Simulation summary

[DD-PBE0 on HSE06 geometries] wurtzite gallium(III) nitride (P6_3mc), iron on the gallium site adjacent to lithium on the gallium site, charge 0, spin 5/2, about C1 symmetry, nucleus: Li with 4 N at 1.93 to 2.30 Å, part of the defect, 3.17 Å from the atom with the most spin (remark: the ground state is unsure; may be spin-contaminated; the sign means little, as η is near 1): ⁷Li quadrupolar coupling constant CQ = 0.29 MHz